Calculated properties

TiB$_{2}$O$_{5}$(010) surface (Pbcn); r2SCAN; surface energy σ 0.7 J/m2
LaWN3 (Pna21), (100) surface; r2SCAN; surface energy σ 1.6 J/m2
Sr$_{2}$HfO$_{4}$(011) surface (Pbam); r2SCAN; surface energy σ 1.0 J/m2
TiNiSb(100) surface (F-43m); r2SCAN; surface energy σ 1.4 J/m2
Ru$_{4}$ZnSi$_{3}$(001) surface (P4/mmm); r2SCAN; surface energy σ 2.3 J/m2
Ti2BiSb3 (Fmm2), (111) surface; r2SCAN; surface energy σ 0.8 J/m2
MnIrGa(11-24) surface (P6$_{3}$/mmc); r2SCAN; surface energy σ 1.5 J/m2
Zn$_{3}$Ga$_{2}$N$_{4}$(0001) surface (P6$_{3}$/mmc); r2SCAN (remark: may be polar); surface energy σ 1.2 J/m2